Simulation summary

Co2NiGe2 (space group R3m), -0.8% uniaxial strain along [11-20] by r2SCAN+SOC -> computed energy gap 0.0 eV
GaAlN₂ (space group P4/nmm), +1.6% (001) biaxial strain, out-of-plane dimension fixed by r2SCAN -> computed energy gap 2.3 eV
SrCaAuSb (space group F4̄3m), uniaxially strained by +0.75% along [100] by GW (G0W0@HSE06) -> computed energy gap 0.7 eV
Na₂ThBr₂I₄ (space group C2/m) by r2SCAN -> computed energy gap 3.6 eV
Sr3AsBr3 (space group Pm-3m), on the lattice of Sr3SbBr3 by HSE06 -> computed energy gap 2.3 eV
RbCdSbBr₅Cl (space group P1) by DD-RSH-CAM -> computed energy gap 5.0 eV
Ga₃AlN₃As (space group Pm), under biaxial strain of +2.4% in the (001) plane by r2SCAN -> computed energy gap 0.0 eV
HfZrO₄ (space group I4̄m2) by HSE06 -> computed energy gap 5.7 eV